DFT results

Task: estimate the r2SCAN+rVV10 result for Ba2CuAgN in P21/m.
Answer: CIE 1976 lightness 70, a* -1, yellowness (b*) 5 and CIE 1976 a,b chroma 5

Q: What does r2SCAN + SOC give for CoNi15 in P4/mmm?
A: The orbital contribution to the Co magnetic moment with spins oriented along the c axis is 0.085 μB and the orbital moment μ$_L$ of Co for spins parallel to the a axis is 0.077 μB.

Task: estimate the r2SCAN+rVV10 result for ordered CaTe$_{0.5}$Se$_{0.25}$S$_{0.25}$ in P2/m, #10.
Answer: shortest Ca–S bond length 2.93 Å, shortest Ca–Se bond length 2.97 Å and shortest Ca–Te bond length 3.10 Å

Task: estimate the r2SCAN+rVV10 result for Hf2CCl2 in P-3m1.
Answer: calculated energy gap including spin-orbit interaction 0.00 eV

Q: What does r2SCAN give for intermetallic V$_4$MoIr$_5$ in P4/mmm, #123?
A: The absorption cross section per particle volume (C$_{abs}$/V) for a small sphere immersed in water, 400 to 700 nm is 7.4 μm²/μm³ and the absorption cross section per particle volume (C$_{abs}$/V) for a small sphere immersed in water, 700 to 1350 nm is 4.0 μm²/μm³.

Task: estimate the r2SCAN result for intermetallic Sc$_5$Au$_3$ in P6$_3$/mcm, #193.
Answer: electronic DOS at the Fermi energy 1.31 per eV per atom

Q: What does r2SCAN give for the scandium molybdenum carbide Sc$_2$Mo$_2$C$_3$ in C2/m, #12?
A: The imaginary part of the interband dielectric function at 3 eV is 14 and the imaginary part of the interband dielectric function at 5 eV is 9.9.

Task: estimate the r2SCAN result for intermetallic YPt$_2$Ag in P4/mmm, #123.
Answer: average Bader volume of Y 12.8 Å³, average Bader volume of Pt 21.0 Å³ and average Bader volume of Ag 16.6 Å³

Q: What does r2SCAN+rVV10 give for SnInIBr$_4$ in C2/m, #12?
A: The formation enthalpy is -0.8 eV/atom.

Q: What does r2SCAN give for LuZn2 in Imma?
A: The average Bader volume of Lu is 15.8 Å³ and the average Bader volume of Zn is 19.8 Å³.

Task: estimate the r2SCAN+rVV10 result for C$_{13}$H$_{14}$BrNO$_3$S in P$\bar{1}$, #2.
Answer: energy spacing of the two uppermost valence bands 0.00 eV

Q: What does r2SCAN give for intermetallic SrPd$_3$Ag$_9$ in C2/m, #12?
A: The imaginary part of the interband dielectric function at 3 eV is 7.7 and the imaginary part of the interband dielectric function at 5 eV is 3.7.

Q: What does r2SCAN give for Hf6C4P in Cmcm?
A: The average Bader volume of Hf is 12.7 Å³, the average Bader volume of C is 14.2 Å³ and the average Bader volume of P is 22.7 Å³.

Q: What does r2SCAN give for ordered Zr$_{0.5}$Ti$_{0.5}$N in P4/mmm, #123?
A: The shortest Ti–N bond length is 2.21 Å and the shortest Zr–N bond length is 2.21 Å.

Q: What does r2SCAN+rVV10 give for Fr2LiPS4 in Fddd?
A: The average Bader volume of Fr is 43.7 Å³, the average Bader volume of Li is 3.4 Å³, the average Bader volume of P is 10.2 Å³ and the average Bader volume of S is 35.3 Å³.

Task: estimate the HSE06 result for the sodium palladium chloride Na$_2$PdCl$_5$ in Cmcm, #63.
Answer: calculated band gap E$_g$ 0.0 eV

Q: What does r2SCAN+rVV10 give for the sodium technetium chloride Na$_3$TcCl$_7$ in Cm, #8?
A: The highest spin moment in any atom-centred sphere is 2.06 μB.

Task: estimate the r2SCAN result for intermetallic Mg$_2$Ni in Fddd, #70.
Answer: CIE 1976 lightness 80, a* 1, yellowness (b*) -8 and CIE 1976 a,b chroma 8

Q: What does r2SCAN give for intermetallic Ag$_3$Au$_4$Sn in I4/mmm, #139?
A: The ρλ along the worst axis is 19.4 ×10⁻¹⁶ Ω m².

Task: estimate the r2SCAN result for SrLuCuS3 in Cmcm.
Answer: average Bader volume of Sr 18.5 Å³, average Bader volume of Lu 13.4 Å³, average Bader volume of Cu 12.9 Å³ and average Bader volume of S 27.2 Å³

Q: What does r2SCAN give for ZrPd2 in I4/mmm?
A: The electronic DOS at the Fermi energy is 0.58 per eV per atom.

Q: What does r2SCAN give for ThOSe in P4/nmm, #129?
A: The Se 4p PDOS per atom integrated over occupied states is 4.5 and the VBM-referenced center of mass of the occupied Se 4p partial DOS is -1.99 eV.

Q: What does HSE06 give for Ag2GaAlSe4 in I-4?
A: The calculated band gap E$_g$ is 1.9 eV.

Q: What does r2SCAN give for intermetallic ZrCuGa in Imm2, #44?
A: The ρλ along the worst axis is 23.2 ×10⁻¹⁶ Ω m².

Task: estimate the HSE06 result for C5H5F5O2Zn in P-1.
Answer: calculated band gap E$_g$ 4.4 eV

Q: What does HSE06 give for BiInS2 in R-3m?
A: The calculated energy gap including spin-orbit interaction is 0.27 eV.

Q: What does r2SCAN give for intermetallic Sr$_2$PdCuAl$_4$ in Amm2, #38?
A: The cell volume per atom is 22 Å^3/atom.

Task: estimate the r2SCAN shifted to the HSE06 gap result for YCuTeS in R-3m.
Answer: refractive index perpendicular to the c axis at 589 nm 3.38 and n$_c$(589 nm) 3.28

Q: What does r2SCAN give for filled skutterudite Fe$_4$CeSb$_{12}$?
A: The bulk modulus is 82.8 GPa.

Q: What does r2SCAN+rVV10 give for Ta7Se12 in C2/m?
A: The saturation magnetization is 0.017 T and the spin polarization at the Fermi level is 26 %.

Q: What does r2SCAN+U shifted to the HSE06 gap give for Cu2Ti3W(PO4)6 in P1?
A: The static index of refraction (electronic only) is 1.96, the electronic contribution to the dielectric constant is 3.85, the n(589 nm) is 1.95, the zero-frequency electronic birefringence Δn(0) is 0.076, the birefringence at a wavelength of 589 nm is 0.227 and the absorption threshold for vertical transitions at α = 1 μm⁻¹ is 1.54 eV.

Q: What does r2SCAN give for GaGd$_2$SbO$_7$ in Imma, #74?
A: The mean atoms-in-molecules (AIM) charge on Gd is 2.19 e, the mean atoms-in-molecules (AIM) charge on Ga is 2.01 e, the mean atoms-in-molecules (AIM) charge on Sb is 3.07 e and the mean atoms-in-molecules (AIM) charge on O is -1.35 e.